Computed values

crystal; space group; case; method; remark; energy of formation [eV]
WAl₅ intermetallic; P1̄; neutral vacancy on the Al sublattice (V_Al) (next to 9 Al and 3 W), 36-atom cell, W-rich; hybrid DFT (HSE06); doubtful: it includes the strain energy of another functional's geometry; 0.86
Mg₄Au₂Sn intermetallic; R3̄m; neutral vacancy on the Mg sublattice (V_Mg) (11-fold site), 28-atom cell, from the pure elements; DFT-PBEsol; -; 0.70
SnSi5C2Ge4; P1; neutral Sn-on-Si antisite (site 5 of 5), 24-atom cell, from the pure elements; DFT (r2SCAN); -; 0.91
ordered PdSe₀.₅S₁.₅; Pc; neutral vacancy on the Se sublattice (V_Se), 24-atom cell, from the pure elements; BEEF-vdW; doubtful: it includes the strain energy of another functional's geometry; 1.43
La5Ir2Sn; Fmmm; neutral Sn interstitial, 32-atom cell, from the pure elements; DFT (r2SCAN); -; -0.16
titanium nitride Ti₅N₂; P1̄; neutral vacancy on the Ti sublattice (V_Ti) (site 1 of 3), 28-atom cell, N-rich; DFT (r2SCAN); -; 2.09
Pb4Se3Te; I4/mmm; neutral Pb-on-Se antisite (site 2 of 2), 40-atom cell, from the pure elements; MS1; doubtful: it includes the strain energy of another functional's geometry; 2.34
RhPd2In4; I4/mmm; neutral Rh-on-In antisite, 28-atom cell, from the pure elements; vdW-DF-C09; doubtful: it includes the strain energy of another functional's geometry; 0.72
MnPd₁₄Ga intermetallic; P4/mmm; neutral Mn on the Pd site (Mn_Pd) (site 3 of 5), 32-atom cell, from the pure elements; DFT-PBEsol; -; -0.53
TbCuSi; P63/mmc; neutral Tb vacancy, 24-atom cell, from the pure elements; DFT-PBEsol; -; 4.17
Al₃GaAsSb₃; P3m1; neutral Sb on the As site (Sb_As), 32-atom cell, from the pure elements; N12; -; 0.28
MoSeTe; P3̄m1; neutral Te on the Se site (Te_Se) (site 1 of 2), 36-atom cell, from the pure elements; r2SCAN+rVV10; -; 0.61
AlGa₅N₅As; Cm; neutral vacancy on the N sublattice (V_N) (site 2 of 5), 36-atom cell, from the pure elements; SevenNet-l3i5 (machine-learned potential); -; 3.45
Zn₂Mg₂S₃Te; P3m1; neutral interstitial Zn (Znᵢ), 32-atom cell, from the pure elements; MS-B86bl; doubtful: it includes the strain energy of another functional's geometry; 2.33
Ti₆RuCu₅ intermetallic; P4mm; neutral vacancy on the Cu sublattice (V_Cu) (site 3 of 5), 48-atom cell, from the pure elements; vdW-DF2; doubtful: it includes the strain energy of another functional's geometry; 0.64
Fe₂Y₃B₂N₃; I4/mmm; neutral vacancy on the B sublattice (V_B), 50-atom cell, from the pure elements; PET-OMat-S (machine-learned potential); -; 2.92
cadmium gallium hafnium oxide Cd₃Ga₂HfO₈; Cm; neutral vacancy on the O sublattice (V_O) (site 2 of 8), 28-atom cell, from the pure elements; DFT-PBEsol; -; 4.64
calcium platinum aluminum germanide CaPt₂AlGe; P4/nmm; neutral Ge on the Al site (Ge_Al), 30-atom cell, from the pure elements; N12; doubtful: it includes the strain energy of another functional's geometry; 0.50
BiLi₂SbTe₄; P2/m; neutral Sb on the Bi site (Sb_Bi), 32-atom cell, from the pure elements; DFT-PBEsol; -; 0.30
calcium palladium oxide CaPdO₃; Cmcm; neutral vacancy on the O sublattice (V_O) (4-fold site), 30-atom cell, from the pure elements; optB86b-vdW; doubtful: it includes the strain energy of another functional's geometry; 2.40
URuAl intermetallic; P6̄2m; neutral vacancy on the Ru sublattice (V_Ru) (next to 6 Al and 3 U), 27-atom cell, from the pure elements; DFT (LDA); doubtful: it includes the strain energy of another functional's geometry; 2.39
zirconium platinum nickel silicide Zr₂Pt₃NiSi₄; P4̄m2; neutral vacancy on the Pt sublattice (V_Pt) (5-fold site), 40-atom cell, from the pure elements; DFT-PBEsol; -; 3.32
Al₆AsSb₅; Cm; neutral vacancy on the Sb sublattice (V_Sb) (site 3 of 5), 48-atom cell, from the pure elements; DFT-PBEsol; doubtful: it relaxed to a cell whose proportions differ from the given one's by over 8%; 3.29
TaWMo2S8; Pm; neutral S vacancy (site 4 of 8), 24-atom cell, from the pure elements; optB88-vdW; doubtful: it includes the strain energy of another functional's geometry; 3.63
ZrAsS; C2/m; neutral N at an interstitial site (Nᵢ), 30-atom cell, from the pure elements; hybrid DFT (HSE06); doubtful: it includes the strain energy of another functional's geometry; 0.94
SrCuBiS3; Cmcm; neutral S vacancy (6-fold site), 36-atom cell, from the pure elements; MACE-MPA-0 (machine-learned potential); -; 2.44
Hf2AlN; R-3m; neutral Al interstitial, 28-atom cell, from the pure elements; TM; doubtful: it includes the strain energy of another functional's geometry; 2.13
ordered Hf₀.₆Ti₀.₄C; Immm; neutral vacancy on the Hf sublattice (V_Hf) (site 2 of 2), 30-atom cell, from the pure elements; DFT (r2SCAN); -; 9.87
MgIn2SnO6; R3; neutral Mg-on-In antisite (site 2 of 2), 40-atom cell, from the pure elements; GAM; -; 0.33
Al₃In₂As₃Sb₂; Imm2; neutral vacancy on the Sb sublattice (V_Sb) (next to 4 In), 50-atom cell, from the pure elements; r2SCAN+rVV10; doubtful: it includes the strain energy of another functional's geometry; 1.24
ZrMoZn₄ intermetallic; F4̄3m; neutral vacancy on the Zn sublattice (V_Zn), 24-atom cell, from the pure elements; DFT-PBEsol; -; 2.00
ScHf₄In₅ intermetallic; P4/mmm; neutral N at an interstitial site (Nᵢ), 40-atom cell, from the pure elements; SG4; doubtful: it includes the strain energy of another functional's geometry; -1.41